First-principles data

At the transition-state theory on optB88-vdW//r²SCAN+rVV10 level, the reaction C6H5S* + H2 → PhSH + H* at a full inhibitor layer of benzenethiol (bound by PhSH + OH* → C6H5S* + H2O; 2.7 per nm²) on OH-terminated amorphous Al2O3 (7.2 OH nm⁻²) (1.11 nm² cell, gas at 10 Pa) (remark: r2SCAN+rVV10 missed its lab check on layers' densities and losses; a higher saddle may lie on the way; one patch of a glass that a learned potential made; the reference surface relaxed to a lower form; the slab has a lower form) shows a log10(k_rev/s⁻¹) at 250 °C of 8.2 and a log10 of the reaction probability per impingement at T = 250 °C of -16.5. At the r²SCAN+rVV10 level, Nb single atom on pristine 1H-phase WSe2 monolayer, free-standing (remark: not checked against measurements; a trap on the path costs more to leave; assumes that the spin changes freely) shows an Eb for penetration through the sheet, from the landing site of 0.86 eV. According to HSE06 hybrid DFT, gallium-site molybdenum in zincblende GaSb has a highest thermodynamically stable charge state of 1 e and a lower limit of the stable charge states of -1 e. At the r²SCAN + Landauer transport level, the body-centred cubic W(110) contact with a 7-atomic-layer rocksalt-structure TaN(111) interlayer, N-terminated (listed from the bottom up, matched at 6:5:6 surface cells, strained by up to 1.3%, each crystal's close-packed rows turned from the last one's by 19° then 19°) (remark: this method missed its lab check on sharp joins of pure metals; an idealized interface; a lower structure may exist) shows a specific resistance of 3.94 fΩ m², a mean reflection coefficient for electrons of 76.4 % and a G/A (Landauer) of 0.1938 ×10¹⁵ S/m². According to r2SCAN meta-GGA, the vacancy–tungsten complex (V_In–W_In) in InGaZnO4 in #10 (with its cations ordered, in its lowest form at each charge) (remark: one charge would lose its carrier to a band; not checked against measurements) has an acceptor ionization energy (−/0) of 2.13 eV, a dε(0/-1)/dP, referenced to the VBM of -16 meV/GPa and a rate of change with pressure of EC − ET for the (0/-1) level of 36 meV/GPa. At the ωB97M-V/SMD//B3LYP-D4 with no outer waters level, the aqueous species WO2(C2H3O2)(OH)2(H2O)⁻ (distorted octahedral, singlet, ligand bound by 1 carboxyl O; ligand, in any protonation state: acetate) shows an IAO partial charge of W of 2.05 e, an intrinsic atomic orbital charge on the acetate ligand of -0.65 e, a q_IAO(H2O ligand) of 0.03 e, a mean q_IAO per oxo ligand of -0.76 e, a mean IAO partial charge on the OH ligands of -0.46 e and a q_IAO(most positive H) of 0.420 e. According to HSE06 hybrid DFT, the hydrogen–aluminum complex (H_i–Al_Si) in alpha-quartz SiO2 in #154 (charge +1, spin 1/2, about C1 symmetry, nucleus: Si with 4 O at 1.60 to 1.61 Å, 3.66 Å from the atom with the most spin) (remark: HSE06, which gave the structure, may spread the hole too far) has a site spin magnetisation (Voronoi-cell integration) of -0.002 electrons, a Ns↑ − Ns↓ in the atom's PAW sphere of -0.001 electrons and an atomic p spin population ρp (PAW sphere) of -0.003 electrons. According to PBE0-D3(BJ)//ωB97X-D3(BJ), the gas-phase dissociative ionization e⁻ + ZnMe(CH2SiMe3) → ZnMe⁺ + CH2SiMe3 + 2 e⁻ (remark: not checked against measurements) has a thermochemical threshold at 0 K of 10.38 eV. According to ωB97M-V//ωB97X-D3(BJ), HfF2(OH)2⁺ → F⁺ + HfF(OH)2 in the gas phase (remark: not checked against measurements) has a 0 K dissociation energy of 12.95 eV. According to DD-PBE0 on HSE06 geometries, the oxygen–zinc complex (O_i–Zn_Si) in Si-I (charge -1, spin 1/2, about Cs symmetry, nucleus: Si with 4 Si at 2.35 to 2.36 Å, 7.27 Å from the atom with the most spin) (remark: the isotropic part lacks core polarization) has an A_iso(²⁹Si) of -32.7 MHz and a b(²⁹Si) (A∥ = a + 2b) of -3.52 MHz. According to r²SCAN-D4//ωB97X-D3(BJ), the exchange reaction VOCl3(g) + BH3(g) → VH(O)Cl2(g) + BH2Cl(g) (remark: not checked against measurements) has a singlet TS enthalpy at 298 K with respect to the isolated reactants (step 2 of 2) of -28.6 kJ mol⁻¹. According to r²SCAN-D4//ωB97X-D3(BJ), the gas-phase dissociative electron attachment e⁻ + MnMe(CO) → Mn(CO)⁻ + CH3 (remark: not checked against measurements; a structure keeps a stray imaginary mode) has a thermochemical threshold at 0 K of 1.85 eV. At the harmonic transition-state theory on optB88-vdW//rev-vdW-DF2 level, the elementary step CCCC(ads) → CCC(ads) + C(ads) on tetragonal MoSi2(112) with Si termination (remark: the same calculation in rev-vdW-DF2 missed its lab check on barriers) shows a base-10 logarithm of the forward reaction rate constant in s⁻¹ at 200 °C of -3.8, a base-10 logarithm of the forward reaction rate constant in s⁻¹ at 300 °C of -0.7 and a base-10 logarithm of the forward reaction rate constant in s⁻¹ at 400 °C of 1.5. According to HSE06 hybrid DFT, Ca-substituted m-phase HfO2 (P21/c) with a Ca cation fraction of 9.38% and a compensating O-vacancy fraction of 4.69% (stress-free, one quasi-random Hf29Ca3O61 cell) (remark: not checked against measurements) has a computed energy gap (counting any defect levels) of 5.15 eV. According to DD-r²SCAN, gallium-site silver in beta-Ga2O3 (in its lowest form at each charge) (remark: the supercell may bias an open shell's anisotropy; not checked against measurements) has a lowest eigenvalue of the elastic dipole tensor in charge state 0 (positive for lattice expansion) of 6.9 eV, a median of the three elastic dipole tensor eigenvalues for the defect with charge 0 (positive when the crystal tends to expand) of 8.7 eV and an elastic dipole tensor, max. principal value (q = 0, > 0 for expansion) of 9.8 eV. At the HSE06 (relaxed in HSE06) level, nitrogen incorporated in place of oxygen in an amorphous In-Zn-O network (In-to-Zn ratio of 2 to 1) (at an O site originally bonded to In at 2.09 Å, In at 2.22 Å, In at 2.25 Å, Zn at 2.47 Å) (remark: a learned potential made the glass; not checked against measurements, and a related check on crystals missed; one site in one model) shows a donor ionization energy (0/+) of -1.05 eV and a transition level ε(0/+) measured from the VBM of 2.99 eV. According to r2SCAN meta-GGA, an O atom (bonded to 4 In at 2.09 to 2.29 Å) in amorphous In-Ga-Zn oxide (In:Ga:Zn = 10:1:1) (defect-free, quenched sample 2) (remark: such values missed their lab check; a learned potential made the glass) has a C_Q(¹⁷O) of -2.97 MHz and a quadrupolar asymmetry of 0.61. At the PBE0-D3(BJ)//ωB97X-D3(BJ) level, the oxidative addition Rh(CH2CHCH2)(CO)2(g) + Si2H6(g) → Rh(CH2CHCH2)(SiH3)2(CO)2(g) (remark: the same calculation in ωB97M-V missed its lab check on activation energies) shows an enthalpic barrier at 298 K from infinitely separated reactants along the singlet reaction path of 24.5 kJ mol⁻¹. At the r2SCAN meta-GGA level, an In atom (bonded to 6 O; 3.86 Å from the defect) at interstitial H (charge -1; as a hydroxyl; nearest metals Zn at 2.3 Å, Zn at 2.3 Å, Zn at 2.4 Å, Zn at 2.5 Å and Zn at 2.7 Å) in amorphous In-Zn oxide (In:Zn = 1:3) (remark: not checked against measurements; a learned potential made the glass; it may ionize in a larger cell; metals trap two of the electrons, and in HSE06 such forms are almost never as stable as charge +1; includes a lasting rearrangement of the glass; without the cell's charged background, about 0.2 eV higher per unit of positive charge; with the core hole its sign may differ) shows an initial-state In 1s core-level binding energy shift relative to the In average in the defect-free film of -0.08 eV and an initial-state In 1s core-level binding energy shift relative to the same atom in the defect-free structure of 0.14 eV. According to r²SCAN + T-matrix and Boltzmann transport, boron-site gallium in cubic BP (neutral) (remark: this method missed its lab check) has a defect density required to reduce the lattice thermal conductivity by 10% at 300 K of 1.4e+18 cm^-3 and a defect density required to reduce the lattice thermal conductivity by 50% at 300 K of 3.7e+19 cm^-3. According to DFT (PBEsol), a Ruddlesden-Popper Sr2TiO4 supercell (4 f.u.) in which Ba replaces 1 of the Sr atoms (stress-free, space group P4mm, the ideal Ruddlesden-Popper cell's axes a ≤ b) (remark: not checked against measurements; includes local shifts around the defects) has a mean polar displacement Δ_Ti along a of 0.000 Å, a b component of the average Ti polar displacement of 0.000 Å and a c component of the average Ti polar displacement of 0.001 Å. At the r²SCAN+rVV10//rev-vdW-DF2 level, transfer of CH3 from adsorbed Ru(CH3) to the Ru(0001) surface, leaving a Ru adatom (remark: the same calculation in rev-vdW-DF2 missed its lab check) shows an activation energy from the adsorbed reactant of 0.54 eV. At the r²SCAN+rVV10//rev-vdW-DF2 level, Si2H6* + F* → SiH3SiH2* + HF* over Mo(110) at an F precoverage of 7.1 per nm² (1.12 nm² cell) (remark: the same calculation in rev-vdW-DF2 missed its lab check on clean surfaces' barriers; the layer rearranges into a higher form than its reference, and a lower one may exist; an adsorbed state may be short-lived; an adsorbate has partly split) shows an Ea,rev (from separately adsorbed products) of 1.88 eV. At the r2SCAN meta-GGA level, zinc-site cadmium in B4 ZnO (charge 0) shows a mean QTAIM charge q(O) of 4 atoms 2.2 Å from the centre of the defect of -1.25 e, an O Bader charge (one atom, 3.2 Å from the defect center) of -1.27 e, a mean QTAIM charge q(Zn) of 10 atoms 3.3 Å from the centre of the defect of 1.27 e, a mean QTAIM charge q(O) of 2 atoms 3.8 Å from the centre of the defect of -1.27 e and a Zn Bader charge (one atom, 5.2 Å from the defect center) of 1.27 e. At the DD-PBE0 on HSE06 geometries level, a vacancy of Al in wurtzite AlN in P63mc (charge -2, spin 1/2, about Cs symmetry, nucleus: Al with 4 N at 1.80 to 1.93 Å, 3.76 Å from the atom with the most spin, mean of 4 alike) shows an aluminum-27 nuclear quadrupole coupling eQV_zz/h of -9.38 MHz and a site spin magnetisation (Voronoi-cell integration) of -0.001 electrons. According to RPBE, the Σ3 (22-1)/(001)[1-10] asymmetric tilt grain boundary in fcc Ir (remark: the same calculation in r2SCAN missed its lab check) has a GBE (grain boundary energy) of 1.275 J/m². At the ωB97M-V//ωB97X-D3(BJ) level, the gas-phase dissociative electron attachment e⁻ + SiMe(CF3) → SiMe⁻ + CF3 (remark: not checked against measurements) shows a thermochemical threshold at 0 K of 2.56 eV. At the ωB97X-D3(BJ) level, gaseous Nb(NtBu)(OH)3⁺ (doublet, cation of: (tert-butylimido)trihydroxoniobium) shows a largest O–Nb–O bond angle of 116 deg. According to HSE06 on r²SCAN geometries, selenium on a silicon site at an antiphase domain boundary lying on (110) in SiC in #216 (after sliding sideways from the ideal structure, charge 0) (remark: not checked against measurements; the reference site may not be converged; the charge may not stay on the guest) has a segregation energy at the site closest to the fault plane (negative = bound) of -2.080 eV. According to r2SCAN meta-GGA, O vacancy with added N near the amorphous Al2O3/amorphous InGa3Zn2O8 interface (1.2 Å into the amorphous Al2O3 from interface 1) (remark: one site in one model; not checked against measurements) has an Eb(N) at constant q = 0 (vs. free N atom, Eb > 0 means bound) of 5.26 eV. According to r²SCAN+rVV10, the non-polar Pbcn phase of Hf0.5Zr0.5O2 with 12.5% of the cations replaced by In and 12.5% by Nb (stress-free, one quasi-random Hf12Zr12In4Nb4O64 cell) has an effective CN of In of 5.8, an average bond length of In of 2.150 Å, an effective CN of Hf of 5.7, an average bond length of Hf of 2.079 Å, an effective CN of Zr of 5.7 and an average bond length of Zr of 2.092 Å. At the PBE0-D3(BJ)/SMD//B3LYP-D4 level, the aqueous cleavage of the Si-O bond of Si(CH3)3-OSi(OH)3 (a cluster model of a silylated oxide or low-k film) by HF (3 further explicit waters, etchant at 1 mol/L, associative path) (remark: this method missed its lab check) shows a free energy of the pre-reaction complex with respect to the isolated reactants at 25 °C of 17.1 kJ mol⁻¹, a ΔGIM relative to the sum of the isolated reactants (adduct intermediate, T = 25 °C) of 119.3 kJ mol⁻¹ and a free energy of the product complex with respect to the isolated reactants at 25 °C of 15.4 kJ mol⁻¹.